Computed values

Calculations on the gas-phase ion-pair formation e⁻ + MoCl4(NCMe) → MoCl3(NCMe)⁺ + Cl⁻ + e⁻ (NCMe: acetonitrile) with ωB97M-V//ωB97X-D3(BJ) (remark: not checked against measurements) yield a thermochemical threshold E_th(0 K) of 6.81 eV.
Calculations on Ag on the Si site in β-trisilicon tetranitride with r2SCAN with HSE06 band edges (remark: less sure for a partly filled d or f shell; an unsure finite-size correction; the host's gap may be too narrow) yield a (-2/-3) triple acceptor level above the valence band of 3.43 eV and a (-2/-3) triple acceptor level below the conduction band of 2.33 eV.
With HSE06 hybrid DFT, we obtain for polar orthorhombic (Pca21) ZrO2 with Sc on 3.12% of the cation sites and V on 3.12% of the cation sites (stress-free, one quasi-random Zr30ScVO64 cell) (remark: not checked against measurements) a calculated energy gap (counting any defect levels) of 3.5 eV.
With r2SCAN meta-GGA, we obtain for the deformation-type intrinsic stacking fault (I2) on (0001) in aluminium nitride (AlN) (space group P6_3mc) (under 2% compressive biaxial strain in the plane) an excess volume per unit fault area, ΔV/A of 0.049 Å and a change in electron potential energy across the fault in the direction of the cation face of -0.459 eV.
With HISS, we obtain for S on the O site in indium gallium zinc oxide (InGaZnO4) (space group P2/m) (with its cations ordered, on the O site with 2 Ga + 2 Zn neighbours at a mean 2.03 Å, net spin 1 μB at charge +1 and 0 μB at charge 0, in a metastable form at charge 0) (remark: one charge is never the lowest (negative U); such barriers missed their lab check, and real ones can be far lower) a classical barrier to electron trapping by the defect in charge state +1, from configuration-coordinate curves of 0.83 eV, a Marcus electron-capture barrier, q = +1 of 1.09 eV, a classical h⁺ capture barrier (CCD curve crossing, q_initial = 0) of 0.09 eV and an E_b (Marcus), hole capture, q = 0 of 0.04 eV.
Calculations on an O atom (in O4Ru; bonded to Ru, and to 2 Si of the surface; O-Ru 2.17 Å, O-surface Si 1.67 to 1.68 Å; one of 2 alike) of reacted RuO4 (split into Ru (on Si) and 4 × O (on Si)) on Cl-terminated Si(100)-(2×1) (one Cl per dimer atom) (coverage 0.85 per nm²) with PBEsol ΔSCF on r2SCAN+rVV10 geometries (remark: not checked against measurements; other products may be lower) yield an O 1s BE shift (reference: O attached to Ru in RuO4 vapor) of -1.57 eV.
With ωB97M-V//ωB97X-D3(BJ), we obtain for the reaction VF4(g) → VF3(g) + F(g) (remark: not checked against measurements; a structure keeps a stray imaginary mode) a bond dissociation energy at 0 K of 4.52 eV.
Calculations on an H atom (neighbours Zn at 1.72 Å (which has 4 O), Zn at 1.89 Å (5 O); nearest O at 2.04 and 2.38 Å) with the most spin in its sphere at interstitial H (charge 0; as H on metal; nearest metals Zn at 1.7 Å, Zn at 1.9 Å, Zn at 2.7 Å, In at 3.0 Å and Zn at 3.1 Å) in amorphous mixed oxide of indium, gallium and zinc in the atomic proportions 3:1:2 with r2SCAN meta-GGA (remark: a learned potential made the glass; the structure isn't a minimum in HSE06; this form is never the stable one in HSE06) yield an integrated s spin density within the atom's PAW sphere of 0.214 electrons.
With DFT (PBEsol), we obtain for wurtzite GaN with Ca on 16.7% of the cation sites and Ti on 16.7% of the cation sites ((0001) film at -2% biaxial strain, one quasi-random Ga32Ca8Ti8N48 cell, single domain) (remark: not checked against measurements) a piezoelectric coefficient e33 of 0.73 C/m², a piezoelectric coefficient e31 of -0.61 C/m², a piezoelectric coefficient e15 of -0.40 C/m² and a substrate-clamped piezoelectric coefficient (e31,f) of -0.92 C/m².
With HSE06 (relaxed in HSE06), we obtain for one added water molecule (whole or as two hydroxyls) in amorphous Ga-Zn oxide (Ga:Zn = 2:1) (at a site beside a void where it rests at charge 0 as two hydroxyls, with O bonded to Ga at 1.88 Å, Ga at 1.95 Å, and O bonded to Ga at 1.83 Å, Fermi level at the conduction band minimum, against water vapour) (remark: a learned potential made the glass; not checked against measurements, and a related check on crystals missed; without dispersion; one site in one model; includes a lasting rearrangement of the glass) a defect formation energy, q = 0 of -0.83 eV.
Calculations on triethylaluminium adsorbed on bare (110) face of molybdenum (1.12 nm² cell) with optB88-vdW//r2SCAN+rVV10 (remark: not checked against measurements) yield an E_ads of the molecule (negative = bound) of -2.19 eV.
Calculations on the reaction Ru(cymene)(chd) → C16H21Ru* + H* (by C-H scission; Ru(cymene)(chd) = (1,3-cyclohexadiene)(p-cymene)ruthenium) at a full inhibitor layer of butanethiol (bound by BuSH → C4H9S* + ½ H2; 5.7 per nm²), less one molecule per cell, on bare (0001) face of ruthenium (1.57 nm² cell) with r2SCAN+rVV10 (remark: not checked against measurements) yield an energy change of reaction from isolated reactants to adsorbed products of -0.14 eV.
Calculations on the N interstitial in alpha-quartz silicon dioxide (charge 0, spin 1/2, about C1 symmetry, nucleus: Si with 3 O at 1.60 Å and 1 N at 1.74 Å, 2.56 Å from the atom with the most spin) with DD-PBE0 on HSE06 geometries yield a spin density integrated over the atom's Voronoi cell of 0.007 electrons.
Calculations on a T-phase (P42/nmc) ZrO2 (110) film with 6 layers of metal ions and vacuum on both sides (indexed on a 3.6 × 3.6 × 5.2 Å cell, with 3 H2O taken up on each face per 26 Å² cell) with HSE06 on r2SCAN+rVV10 geometries (remark: not checked against measurements; some molecules are loosely bound and turn easily; sensitive to the arrangement of H; the k-mesh can miss a band edge) yield a two-surface average ionization energy (IE) of 6.81 eV, a depth of the conduction band minimum below the vacuum level, averaged over both faces of 1.07 eV and a calculated energy gap (counting any surface states) of 5.7 eV.
With optB88-vdW on rev-vdW-DF2 geometries, we obtain for an ordered monolayer of the sulfonic acid C12H26O3S (R-SO3H → RSO3* + ½ H2, R = dodecyl) on Co(0001) (clean surface) (3.81 molecules per nm², 1 per cell) (remark: this kind of calculation missed its lab check; such changes were mostly too negative; noisy by about 0.05 eV) a Φ_coated − Φ_uncoated of -0.47 eV.
Calculations on substitutional Ti at the Ta site 1.3 Å below the Al-terminated Al3Ta(110) surface with rev-vdW-DF2 (remark: this method missed its lab check on pure metals) yield a substitution energy E_sub (Ti on the Ta site, elemental solid reference states) of -0.44 eV and a segregation energy ΔE_seg referenced to a like site 4.0 Å beneath the surface (negative values favour this site) of -0.10 eV.
With PBE0-D3(BJ), we obtain for gaseous AsMe2(OtBu) a coordination bond length As-C, central atom to ligand of 1.949 Å, a coordination bond length As-O, central atom to ligand of 1.808 Å, a q(As) of the central atom, IAO of 0.78 e and a net Bader charge on the As center of 1.19 e.
With r2SCAN-D4//PBE0-D3(BJ), we obtain for the gas-phase reaction SiH3(NSi2H6) + H2O → SiH3(OH) + disilazane (NSi2H6: disilylamido) (remark: not checked against measurements) a reaction enthalpy at 298 K of -25.4 kJ/mol.
With optB88-vdW//rev-vdW-DF2, we obtain for the reaction SiF4* → SiF3* + F* on Ir(211) precovered with 16.4 Si per nm² (1.09 nm² cell) (remark: the same calculation in rev-vdW-DF2 missed its lab check on clean surfaces' barriers; the surface itself rearranges; the layer rearranges into a lower form than its reference; the layer is metastable) an intrinsic activation energy of the surface step, from the adsorbed reactant of 0.98 eV and an E_a,rev (from separately adsorbed products) of 1.70 eV.
With r2SCAN+rVV10 with HSE06 band edges, we obtain for the F interstitial in zincblende indium(III) phosphide (with the pure elements as reservoirs) (remark: a lower state may be missing; not checked against measurements) a midgap formation energy of -2.60 eV and a most stable charge state with the Fermi level at midgap of -1 e.
With rev-vdW-DF2, we obtain for CHCHCCHCH adsorbed on the Cu(111) surface (remark: this method missed its lab check) a reaction energy of formation from gaseous CH4 and gaseous H2 of 7.17 eV.
With HSE06 hybrid DFT, we obtain for a Si dangling bond (backed by two Si and one O) near the interface of Al-doped HfO2/SiO2 on Si(001) (0.5 Å into the Si from interface 4, the lower (001) face of Si against SiO2) (remark: one site in one model) a M_tot (spin) for charge state -1 of 0.00 μ_B, a length of the shortest bond formed by the Si atom, with O, charge state -1 of 1.71 Å and a net atomic charge on the Si atom from IAO population analysis, charge state -1 of 0.21 e.
With ωB97M-V/SMD//B3LYP-D4, we obtain for the first intermediate in the aqueous cleavage of the Si-O bond of Si(OSiH3)2Cl-OSiH3 (a cluster model of SiO2) by HF with H3O⁺ (3 further explicit waters, etchant at 1 mol/L, its parts already together, associative path; at this point: adduct) a bond order (Wiberg) of the Si–O linkage to the departing fragment of 0.56, an IAO-derived charge of the silicon center of 1.86 e, an IAO charge on the leaving O of -0.97 e and a Wiberg bond order of the new Si–F bond of 0.62.
With DFT (PBEsol), we obtain for S substituting for Cu at the coincidence interface of Al-terminated θ-CuAl2(001) with TiN(001) (one solute atom per 0.72 nm², matched at 1:4 surface cells, rotated by 0°, TiN strained by 0.3% and 0.3%) (remark: the same calculation in r2SCAN missed its lab check; an idealized interface, with no sites tried inside the TiN) a Rice-Wang ΔW_sep per solute, solute retained on the cleaved TiN surface (< 0 embrittling) of 0.24 eV.